Calculated properties

When ordered CsNa0.5Li0.5Te0.5Se0.5 (I2_12_12_1, no. 24) is calculated with HSE06, the calculated band gap is 3.13 eV. When the (001) surface plane of CuPSe (Pnma, no. 62) (10.7 Å thick layer) is calculated with HSE06, the calculated band gap is 0.00 eV. We ran HSE06 on Co2NiGa3 intermetallic (P4/mmm, no. 123) and found that its calculated band gap is 0.00 eV. We ran HSE06 on calcium platinum germanide (CaPtGe) (P2_13, no. 198) and found that its calculated band gap is 0.00 eV. We ran HSE12 on SrRhCoAs2 (I-4m2) and found that its calculated band gap is 0.00 eV. When FO7Ta3 (Cmmm, no. 65) is calculated with HISS, the calculated band gap is 4.56 eV. We ran r2SCAN+SOC on the (11-20) surface plane of CSi3Sn (R3m, no. 160) (5.5 Å thick layer) and found that its calculated band gap is 0.00 eV. When Co2NiCu2 intermetallic (R-3m, no. 166) is calculated with vdW-DF2, the calculated band gap is 0.00 eV. When ordered Zn0.25Cd0.75SiAs2 (C2, no. 5) is calculated with PBE0, the calculated band gap is 2.09 eV. Experimentally, bulk Cl2Pb (orthorhombic, Pnma) has a band gap of 4.86 eV (5 K, from n=1 and n=2 excitons, assumed hydrogenic, exciton series). We ran HSE06 on the (110) surface plane of orthorhombic Cl2Pb (7.2 Å thick layer) and found that its calculated band gap is 4.33 eV. When a thin (110)-oriented layer of MgTi2Mo intermetallic (thickness ≈ 9 Å, indices referred to the ordered cell, Cd substituted for the outermost Mg) is calculated with MGGAC, the calculated band gap is 0.00 eV. When NbVRh2In (I4mm) is calculated with PBEsol, the calculated band gap is 0.00 eV. We ran PBEsol+DMFT on the (010) surface plane of CsSSe2V (P-1, no. 2) (13.1 Å thick layer) and found that its calculated band gap is 0.00 eV. We ran HSE06 on the (010) surface plane of ordered ZnS0.4Se0.2Te0.4 (Cm, no. 8) (8.1 Å thick layer) and found that its calculated band gap is 3.00 eV. When ordered Ta0.2Nb0.8 (I4/m, no. 87) is calculated with OFR2, the calculated band gap is 0.00 eV. We ran HSE06 on Sr2Ca2Zn3 intermetallic (R-3m, no. 166) and found that its calculated band gap is 0.00 eV. We ran r2SCAN on the (100) surface plane of SrAgZn2In intermetallic (Imm2, no. 44) (8.7 Å thick layer) and found that its calculated band gap is 0.00 eV. When La2N8Na4ReTc (C2, no. 5) is calculated with r2SCAN0, the calculated band gap is 3.31 eV. We ran HSE06 on the (101) surface plane of MoSi2-type PdTi2 (5.9 Å thick layer) and found that its calculated band gap is 0.00 eV. We ran HSE06 on the (110) surface plane of CN4VZr4 (I4mm, no. 107) (4.5 Å thick layer) and found that its calculated band gap is 0.00 eV. When Ca3TaN3 (Cmcm) is calculated with HSE06, the calculated band gap is 1.22 eV. When the (101) surface plane of Mg4AlSn intermetallic (P4/mmm, no. 123) (7.7 Å thick layer) is calculated with r2SCAN, the calculated band gap is 0.00 eV. When ordered Mg0.25Hg0.25Zn0.5S (Cm, no. 8) is calculated with HSE06, the calculated band gap is 2.44 eV. We ran HSEsol on a thin (11-20)-oriented layer of mercury zinc sulfide (HgZn2S3) (slab thickness of about 8 Å, surface indexed in the ordered cell) and found that its calculated band gap is 2.65 eV. When the (100) surface plane of Cs2GeI4 (I4/mmm, no. 139) (8.7 Å thick layer) is calculated with HSEsol, the calculated band gap is 1.49 eV. When a sheet of AgPbI3 (Cmc21) (1 layer) is calculated with HSE12s, the calculated band gap is 3.34 eV. We ran HSE06 on SrCaCo4GaB3 (C2) and found that its calculated band gap is 0.00 eV. When ordered Sr0.5Ca1.5AgPd (P-4m2, no. 115) is calculated with SOGGA, the calculated band gap is 0.00 eV. When the (010) surface of CdHgS2 (Pmc21) (14.3 Å film) is calculated with HSE06, the calculated band gap is 1.63 eV. When Cd2MgZn5Te8 (Cm) is calculated with HSE06, the calculated band gap is 1.99 eV. When the (100) surface plane of vanadium aluminum oxide (VAlO3) (P2_1/m, no. 11) (9.8 Å thick layer) is calculated with HISS (remark: not the ground state), the calculated band gap is 3.72 eV. We ran HISS on a (100) film of YPd2Ga (about 7 Å thick, with Al for the outermost Ga) and found that its calculated band gap is 0.00 eV.